Simulation summary

- OH-terminated monoclinic HfO<sub>2</sub>(-111) (2.3 terminal and 2.3 bridging OH nm⁻²), reaction Hf(NMe2)4 → HfC6H18N3* + C2H6N(H)* (in which the surface's O-H bond parts, with what it took from the surface in brackets; Hf(NMe2)4 = tetrakis(dimethylamido)hafnium), simulation cell cross-section 1.31 nm²: optB88-vdW//r2SCAN+rVV10 (remark: not checked against measurements) ΔE<sub>rxn</sub> (separated reactants → adsorbed products, surface annealed) -4.63 eV
- the reaction AlH3Cl* → AlH3* + Cl* on Al-terminated Al3Ta(110): rev-vdW-DF2 (remark: this method puts whole depositions too far uphill) ΔE<sub>r</sub> (each adsorbed species calculated separately) -0.04 eV
- dissociation of adsorbed OH into H* and O* on Ru(10-15) at an O precoverage of 8.9 nm⁻², cell cross-section 1.35 nm^2: optB88-vdW//rev-vdW-DF2 (remark: not checked against measurements; the layer rearranges into a higher form than its reference, and a lower one may exist; the search may have missed a lower arrangement of the layer) ΔE<sub>r</sub> (each adsorbed species calculated separately) 0.78 eV
- the reaction RhCl3* → RhCl2* + Cl* on Rh(111): RPBE//rev-vdW-DF2 (remark: this method puts whole depositions too far uphill) ΔE<sub>r</sub> (each adsorbed species calculated separately) -0.26 eV
- hydrogenated amorphous silicon carbide (SiC:H) with 42% H (modelled as Si40C44H60), reaction Si-C + HF → Si-F + H-C of one molecule with one Si-C bond, at one 1.92 Å bond picked as typical, with the attacked Si bonded to 4 C, and the leaving C to 2 H and 2 Si at angles of 103°, 109° and 120° to the bond: PBE0-D3(BJ) on r2SCAN+rVV10 geometries (remark: the same calculation in r2SCAN+rVV10 missed its lab check on reaction energies; the glass is a bond-switching model) energy change on reaction, starting from the free gas and the gas-free glass (negative when favoured) -0.04 eV
- the reaction CH3CH2CH2* → CH3CH2CH* + H* on Mo/N-terminated β-Mo2N(001): optB88-vdW//rev-vdW-DF2 (remark: not checked against measurements) ΔE<sub>r</sub> (each adsorbed species calculated separately) -0.02 eV
- reaction Ti(N(CH3)2)2Cl2* + Si* → Ti(N(CH3)2)2Cl* + SiCl* on Si-terminated C54-TiSi2(111): optB88-vdW//rev-vdW-DF2 (remark: this method puts whole depositions too far uphill; the surface itself rearranges) ΔE<sub>r</sub> (each adsorbed species calculated separately) 0.57 eV
- CH<sub>2</sub>N(a) → HCN(a) + H(a) on the W(110) facet: RPBE//rev-vdW-DF2 (remark: not checked against measurements) ΔE<sub>r</sub> (each adsorbed species calculated separately) -0.79 eV
- loss of one Cl from SiCl<sub>2</sub>OC(CH<sub>3</sub>)(CHC(CH<sub>3</sub>)(O))* to form SiClOC(CH<sub>3</sub>)(CHC(CH<sub>3</sub>)(O))* and Cl* on Si-terminated NiSi<sub>2</sub>(111): RPBE//rev-vdW-DF2 (remark: not checked against measurements) ΔE<sub>r</sub> (each adsorbed species calculated separately) -0.04 eV
- CCCHCHO(a) → CCCHCO(a) + H(a) on the Cu(111) facet: RPBE//rev-vdW-DF2 (remark: not checked against measurements) ΔE<sub>r</sub> (each adsorbed species calculated separately) 0.99 eV
- bare Mo(110) surface, reaction MoO2Cl2 → MoO2Cl2* (between the inhibitors) at a full inhibitor layer of butylamine (bound by BuNH2 → C4H10N* + ½ H2; 5.9 per nm²), less one molecule per cell,, simulation cell cross-section 1.54 nm²: rev-vdW-DF2//r2SCAN+rVV10 (remark: not checked against measurements; the inhibitors move aside, over an unknown barrier) reaction energy to the adsorbed products, relative to the separated reactants -3.48 eV
- OH-covered Cu<sub>2</sub>O(100) (5.6 bridging OH per nm²), a model for native Cu oxide, reaction C3H9OSi* + H2O → C3H10OSi + OH* at a full inhibitor layer of (dimethylamino)trimethylsilane (bound by SiMe3(NMe2) + H* → SiC3H9* + C2H7N; 2.8 per nm²), simulation cell cross-section 1.43 nm²: optB88-vdW//r2SCAN+rVV10 (remark: r2SCAN+rVV10 missed its lab check on layers' densities and losses) ΔE, separated reactants → separated products 0.42 eV
- bare Si(100), with buckled dimers (p(2×2)), reaction SnCl4 → SnCl3* + Cl*, 1.18 nm² cell: rev-vdW-DF2//r2SCAN+rVV10 (remark: not checked against measurements) reaction energy to the adsorbed products, relative to the separated reactants -3.23 eV
- tetragonal SrTiO<sub>3</sub>(001) (clean, SrO-terminated), etch step HBr(g) → Br (on 2 Sr) + H (on 1 O) (HBr splitting its H-Br bond, starting over Sr and O), 1.21 nm^2 surface supercell: HSE06-D3(BJ)//r2SCAN+rVV10 (remark: not checked against measurements) product energy with respect to the separated reactants -3.05 eV
- the reaction CHCCHCHC* → CHCCH* + CHC* on N-terminated ε-TaN(10-11): r2SCAN+rVV10//rev-vdW-DF2 (remark: not checked against measurements) ΔE<sub>r</sub> (each adsorbed species calculated separately) -0.35 eV
- decomposition of surface-bound Ir(cyclo-CCHCHCHCH) to adsorbed Ir and adsorbed cyclo-CCHCHCHCH on iridium (211): RPBE//rev-vdW-DF2 (remark: this method puts whole depositions too far uphill) ΔE<sub>r</sub> (each adsorbed species calculated separately) 0.55 eV
- amorphous SiO<sub>2</sub> surface with an OH density of 4.1 nm⁻², reaction O-H* + ZrCl4 → O-ZrCl3* + HCl, simulation cell cross-section 1.45 nm²: HSE06-D3(BJ)//r2SCAN+rVV10 (remark: not checked against measurements; one patch of a glass that a learned potential made; the slab has a lower form) reaction energy to the adsorbed products, relative to the separated reactants -1.07 eV, ΔE, separated reactants → separated products -0.65 eV, by-product desorption energy 0.43 eV
- surface step Rh(CH<sub>2</sub>CHCH<sub>2</sub>)<sub>3</sub>* + H* → Rh(CH<sub>2</sub>CHCH<sub>2</sub>)<sub>2</sub>* + CH<sub>3</sub>CHCH<sub>2</sub>* on the Al/Rh-terminated (110) face of RhAl: RPBE//rev-vdW-DF2 (remark: this method puts whole depositions too far uphill) ΔE<sub>r</sub> (each adsorbed species calculated separately) -1.59 eV
- clean Si(001)-2×1 at an in-plane strain of +3.0%, reaction Al (second layer) + Si (top layer) → Al (top layer) + Si (second layer) (direct exchange between the top two layers; the two bonded atoms swap places directly, with no adatom or vacancy to help), periodic surface cell, 2.51 nm²: rev-vdW-DF2//r2SCAN+rVV10 (remark: not checked against measurements; a bare dimer is flat rather than buckled in some state; its electronic state is in doubt; on this stretched face a flat dimer may be lower) reaction energy (ΔE<sub>rxn</sub>) -0.47 eV
- amorphous InGaZnO4 with 6.9 OH per nm², reaction OH* + BuSH → SBu* + H2O (BuSH = butanethiol), 1.16 nm² cell: ωB97M-V//r2SCAN+rVV10 (remark: not checked against measurements; one patch of a glass that a learned potential made; the slab has a lower form) reaction energy to the adsorbed products, relative to the separated reactants -0.67 eV, ΔE, separated reactants → separated products -0.40 eV, by-product desorption energy 0.28 eV
- the reaction SiI3CH3* → SiI2CH3* + I* on Si-terminated hexagonal MoSi2(10-11): RPBE//rev-vdW-DF2 (remark: not checked against measurements; the surface itself rearranges) ΔE<sub>r</sub> (each adsorbed species calculated separately) -0.58 eV
- process Al(Me-amd)(C<sub>2</sub>H<sub>5</sub>)<sub>2</sub>_ad → Al(Me-amd)(C<sub>2</sub>H<sub>5</sub>)_ad + C<sub>2</sub>H<sub>5</sub>_ad on the Al/Ni-terminated NiAl(110) slab, Me-amd: N,N'-dimethylacetamidinate: optB88-vdW//rev-vdW-DF2 (remark: this method puts whole depositions too far uphill) ΔE<sub>r</sub> (each adsorbed species calculated separately) 0.01 eV
- amorphous Si<sub>3</sub>N<sub>4</sub> surface bearing 4.3 fluorine atoms and 4.3 NH groups per square nanometer, etch step (*N)2SiF2 + HCl(g) → (*N)SiClF2 + *NH (HCl breaking the Si-N back bond; once the site has reacted with 1 HF), reacting Si: initial d(Si-F) = 1.58, 1.58 Å, d(Si-N) = 1.72, 1.74 Å, 1.72 Å bond broken, 1.16 nm² supercell: RPBE//r2SCAN+rVV10 (remark: not checked against measurements; its edge-sharing tetrahedra may be unusually reactive; one patch of a glass that a learned potential made; one site of one small amorphous model; the surface is metastable, as it has a lower form) energy of reaction (infinitely separated reactants to product) 0.11 eV
- reaction acac* → CH3CCHC(CH3)O* + O* on Si-terminated CoSi2(111), acac: acetylacetonate: r2SCAN+rVV10//rev-vdW-DF2 (remark: not checked against measurements) ΔE<sub>r</sub> (each adsorbed species calculated separately) -0.12 eV
- TiN (100), bare, reaction ethanedithiol → C2H5S2* + H* (by S-H scission, on the surface's metal atoms; ethanedithiol = 1,2-ethanedithiol), simulation cell cross-section 1.16 nm²: optB88-vdW//r2SCAN+rVV10 (remark: not checked against measurements) reaction energy to the adsorbed products, relative to the separated reactants -1.54 eV
- the reaction AlH(CH3CH(CH3)O)* → Al(CH3CH(CH3)O)* + H* on Al-terminated γ-TiAl(110): rev-vdW-DF2 (remark: this method puts whole depositions too far uphill) ΔE<sub>r</sub> (each adsorbed species calculated separately) -0.03 eV
- CH<sub>3</sub>N(CH<sub>2</sub>)CH<sub>3</sub>_ads → CH<sub>3</sub>N(CH<sub>2</sub>)CH<sub>2</sub>_ads + H_ads on aluminum-terminated RuAl(100): optB88-vdW//rev-vdW-DF2 (remark: not checked against measurements) ΔE<sub>r</sub> (each adsorbed species calculated separately) 0.04 eV
- the reaction CHC* → CH* + C* on Si-terminated ZrSi2(021) (axes c < a < b): r2SCAN+rVV10//rev-vdW-DF2 (remark: not checked against measurements) ΔE<sub>r</sub> (each adsorbed species calculated separately) -0.84 eV
- otherwise adsorbate-free GaN(10-10) surface, reaction H* + H* → H2(g) (recombinative desorption) at two top atoms that surface each other across a trough (Ga-H and N-H), periodic surface cell, 1.32 nm²: ωB97M-V//r2SCAN+rVV10 (remark: not checked against measurements) net reaction energy to the desorbed, separated products 1.52 eV, ΔE<sub>rxn</sub> (adsorbed products, before desorption) 1.34 eV, product desorption energy 0.18 eV